Computed values

formula & symmetry & system & functional & remark & result \\
\hline
methylated amorphous SiO2 with 2.8 × 10¹⁴ Si-CH3/cm² and 1.4 × 10¹⁴ OH/cm² (SiOCH model) & - & reaction O-H* + Ru(EtCp)(dmpd) → O-Ru(EtCp)* + Hdmpd (Ru(EtCp)(dmpd) = (2,4-dimethylpentadienyl)(ethylcyclopentadienyl)ruthenium) at a full inhibitor layer of (dimethylamino)trimethylsilane (bound by SiMe3(NMe2) + H* → SiC3H9* + C2H7N; 0.7 per nm²), 1.45 nm² cell & optB88-vdW//r2SCAN+rVV10 & not checked against measurements; one patch of a glass that a learned potential made; the slab may have a lower form & reaction energy with the products still adsorbed, referenced to the separated reactants -0.31 eV; overall energy change of reaction from isolated reactants to isolated products 1.46 eV \\
gaseous MoF⁺ & - & cation of: molybdenum monofluoride & ωB97M-V//ωB97X-D3(BJ) & - & lowest-energy spin multiplicity 5 \\
CaO (bulk) & Fm-3m & etch reaction CaO(s) + 2 H(Me2amd)(g) → Ca(Me2amd)2(g) + H2O(g) (Me2amd = N,N'-dimethylacetamidinate) & HSE06-D3(BJ)//r2SCAN+rVV10 & only r2SCAN+rVV10 has a lab check's verdict & energy of the overall reaction per atom removed 2.18 eV \\
Ti(OMe)4 adsorbed on Si(111), with one H on each top Si atom & - & coverage 0.87 per nm², intact & ωB97M-V//r2SCAN+rVV10 & not checked against measurements; counts from the monomer, though the vapour can be largely dimers & ΔE_ads (negative means binding) -0.54 eV \\
fcc palladium monohydride & - & r2SCAN structure & r2SCAN + Boltzmann transport with a constant mean free path & this method missed its lab check; the lattice has imaginary phonons at 295 K in one or more functionals & initial slope dρ_H/dB of the ordinary Hall resistivity at 295 K (negative if electron-like) -0.252 ×10⁻¹⁰ m³/C \\
gaseous In(MeCp)Me2⁻ & - & doublet, rearranged, anion of: dimethyl(methylcyclopentadienyl)indium & ωB97X-D3(BJ) & - & shortest indium–carbon distance 2.196 Å \\
hexagonal ScPdGe & No. 189 & r2SCAN structure & LAK + Boltzmann transport with a constant mean free path & not checked against measurements & transverse ordinary magnetoresistance Δρ/ρ0 (three-axis mean, B × mean free path = 100 T·nm) 1.9 %; transverse ordinary magnetoresistance Δρ/ρ0 (three-axis mean, B × mean free path = 1000 T·nm) 45 %; three-axis-averaged longitudinal orbital magnetoresistance at Bλ = 100 T·nm 1.0 %; three-axis-averaged longitudinal orbital magnetoresistance at Bλ = 1000 T·nm 20 % \\
F⁻ attack in aqueous solution that breaks the Si–Si bond of SiH(OH)-Si on a (100)-type edge of a ten-atom silicon cage passivated with hydrogen & - & 3 further explicit waters, etchant at 1 mol/L, associative path & ωB97M-V/SMD//B3LYP-D4 & this method missed its lab check; no saddle was found, so a constrained structure stands in for it & ΔG‡ of TS2 (Si–Si scission, 25 °C) measured from the separated reactants 35.0 kJ/mol \\
cubic PdAl2 & No. 225 & r2SCAN structure & LAK & - & ρ₀λ product (constant mean free path approximation) 7.85 ×10⁻¹⁶ Ω m² \\
Br⁻ production by DEA to gas-phase MgBr(NH2) with Mg(NH2) as the neutral fragment & - & - & ωB97M-V//ωB97X-D3(BJ) & not checked against measurements & thermodynamic threshold energy at 0 K 1.02 eV \\
gaseous AlH2(tBu) & - & name: (tert-butyl)dihydridoaluminium & ωB97M-V without VV10//ωB97X-D3(BJ) & - & dipole moment 0.67 D \\
gas-phase reaction RuCp2 + NH3 → RuCp(NH2) + CpH & - & - & ωB97M-V//PBE0-D3(BJ) & not checked against measurements & reaction enthalpy at 298 K 300.1 kJ/mol; ΔrG (298 K, 1 bar) 280 kJ/mol; ΔrG (500 K, 1 bar) 266 kJ/mol; ΔrG (700 K, 1 bar) 253 kJ/mol \\